formula & space group & system & theory & calculated band gap E$_{g}$ [eV] \\
\hline
tetragonal TiW$_{4}$ & I4/m, tetragonal & (110) face, 10.0 Å thick layer & DFT-HSE06 & 0.0 \\
RhCo & P4/mmm & (110) surface, 9.2 Å film & DFT-HSE06 & 0.0 \\